DFT results

Ga7BAs4Sb4 (space group P1) by HSE => computed largest energy gap near the Fermi level 0.547 eV, computed E_gap (HOMO-LUMO) 0.547 eV